Simulation summary

With BEEF-vdW, on RPBE's structures, we obtain for the (112) surface of Pd2CuAl [I4/mmm] a H adsorption energy (BEEF-vdW) of -0.14 eV.

Calculations on the (010) surface of LiFeVO4 [Pnma] with BEEF-vdW, on RPBE's structures yield a H adsorption energy (BEEF-vdW) of 0.34 eV.

With BEEF-vdW, on RPBE's structures, we obtain for the (100) surface of Cu2NiGe [Pmmn] (slab: large) a H adsorption energy (BEEF-vdW) of -0.29 eV, a S adsorption energy (BEEF-vdW) of -1.15 eV and an E_ads(H) − E_ads(S) (BEEF-vdW) of 0.87 eV.

Calculations on the (100) surface of Ir3AuSn4 [P21/c] (slab: large) with BEEF-vdW, on RPBE's structures yield a H adsorption energy (BEEF-vdW) of 0.05 eV, a S adsorption energy (BEEF-vdW) of -0.44 eV and an E_ads(H) − E_ads(S) (BEEF-vdW) of 0.49 eV.

Calculations on Ti₄Mg₂N₃(0001) surface [R3̄m, rhombohedral] (slab: large) with BEEF-vdW, on RPBE's structures yield a H adsorption energy (BEEF-vdW) of -0.35 eV.

With BEEF-vdW, on RPBE's structures, we obtain for Ti₃CO₂(010) surface [Fddd, orthorhombic] a H adsorption energy (BEEF-vdW) of -0.19 eV, a N adsorption energy (BEEF-vdW) of -0.34 eV and an E_ads(H) − E_ads(N) (BEEF-vdW) of 0.14 eV.

Calculations on Au₄Cu₅Si(010) surface [Cmmm, orthorhombic] (slab: large) with BEEF-vdW, on RPBE's structures yield a H adsorption energy (BEEF-vdW) of 0.27 eV, an O adsorption energy (BEEF-vdW) of 2.39 eV and an E_ads(H) − E_ads(O) (BEEF-vdW) of -2.12 eV.

With BEEF-vdW, on RPBE's structures, we obtain for Ti₃Ge₂Si(230) surface [Pnma, orthorhombic] (slab: large) a H adsorption energy (BEEF-vdW) of -0.10 eV, a N adsorption energy (BEEF-vdW) of -1.06 eV and an E_ads(H) − E_ads(N) (BEEF-vdW) of 0.96 eV.

With BEEF-vdW, on RPBE's structures, we obtain for the (11-22) surface of Zr5Sb3N [P63/mcm] (slab: large) a H adsorption energy (BEEF-vdW) of -0.89 eV.

Calculations on the (010) surface of Cu3SbTe4 [Pmn21] (slab: large) with BEEF-vdW, on RPBE's structures yield a H adsorption energy (BEEF-vdW) of 0.31 eV, a BEEF-vdW-computed energy of adsorption for CO of -0.45 eV and a ΔΔE_ads(H − CO) from DFT with BEEF-vdW of 0.75 eV.

With BEEF-vdW, on RPBE's structures, we obtain for Pd₅GeTe₂(001) surface [I4/mmm, tetragonal] (slab: large) a H adsorption energy (BEEF-vdW) of 0.12 eV.

With BEEF-vdW, on RPBE's structures, we obtain for Ti₂CN(101̄4) surface [R3̄m, rhombohedral] (slab: large) a H adsorption energy (BEEF-vdW) of 0.13 eV.

With BEEF-vdW, on RPBE's structures, we obtain for hexagonal SnNi₃(0001) surface (slab: large) a H adsorption energy (BEEF-vdW) of -0.64 eV, a S adsorption energy (BEEF-vdW) of -1.71 eV and an E_ads(H) − E_ads(S) (BEEF-vdW) of 1.07 eV.

With BEEF-vdW, on RPBE's structures, we obtain for the (100) surface of Ti7TaN8 [Fm-3m] (slab: large) a H adsorption energy (BEEF-vdW) of -0.28 eV.

Calculations on ZnAgZr(101̄2) surface [P6₃/mmc, hexagonal] with BEEF-vdW, on RPBE's structures yield a H adsorption energy (BEEF-vdW) of -0.24 eV, a BEEF-vdW-computed energy of adsorption for CO of -1.70 eV and a ΔΔE_ads(H − CO) from DFT with BEEF-vdW of 1.46 eV.

Calculations on Hf₅ScS₈(111̄) surface [Cm, monoclinic] (slab: large) with BEEF-vdW, on RPBE's structures yield a H adsorption energy (BEEF-vdW) of -0.11 eV.

With BEEF-vdW, on RPBE's structures, we obtain for Ti₂GeSi(120) surface [Pmn2₁, orthorhombic] (slab: large) a H adsorption energy (BEEF-vdW) of -0.10 eV.

With BEEF-vdW, on RPBE's structures, we obtain for Al₂Ta₂GeSi(001) surface [Amm2, orthorhombic] (slab: large) a H adsorption energy (BEEF-vdW) of -0.03 eV, a N adsorption energy (BEEF-vdW) of -0.37 eV and an E_ads(H) − E_ads(N) (BEEF-vdW) of 0.34 eV.

Calculations on the (100) surface of Ni3OsAs4Se4 [P1] (slab: large) with BEEF-vdW, on RPBE's structures yield a H adsorption energy (BEEF-vdW) of 0.11 eV, a S adsorption energy (BEEF-vdW) of 0.17 eV and an E_ads(H) − E_ads(S) (BEEF-vdW) of -0.06 eV.

With BEEF-vdW, on RPBE's structures, we obtain for Al₂Ga₆ZnTi₂Hf(113) surface [Pmmm, orthorhombic] (slab: large) a H adsorption energy (BEEF-vdW) of -0.32 eV, a N adsorption energy (BEEF-vdW) of -0.90 eV and an E_ads(H) − E_ads(N) (BEEF-vdW) of 0.58 eV.

Calculations on Au₁₁PtTa₃Ti₁₇C₁₆(0001) surface [P3̄m1, trigonal] (slab: large) with BEEF-vdW, on RPBE's structures yield a H adsorption energy (BEEF-vdW) of -0.21 eV, a BEEF-vdW-computed energy of adsorption for OH of 0.64 eV and a ΔΔE_ads(H − OH) from DFT with BEEF-vdW of -0.85 eV.

With BEEF-vdW, on RPBE's structures, we obtain for Cu₇Ni₅(201) surface [Cmmm, orthorhombic] a H adsorption energy (BEEF-vdW) of -0.34 eV, a S adsorption energy (BEEF-vdW) of -1.67 eV and an E_ads(H) − E_ads(S) (BEEF-vdW) of 1.33 eV.

Calculations on Al₂Ta₄C₃(0001) surface [P3̄m1, trigonal] (slab: large) with BEEF-vdW, on RPBE's structures yield a H adsorption energy (BEEF-vdW) of -0.74 eV, a N adsorption energy (BEEF-vdW) of -2.29 eV and an E_ads(H) − E_ads(N) (BEEF-vdW) of 1.54 eV.

Calculations on the (0001) surface of Ti5C4O2 [P-3m1] with BEEF-vdW, on RPBE's structures yield a H adsorption energy (BEEF-vdW) of -0.20 eV.